Calculated properties

formula	space group	theory	E(VB) − E(VB−1) [eV]
triclinic P1 Rh1 S4	P-1, no. 2	r2SCAN+rVV10	0.01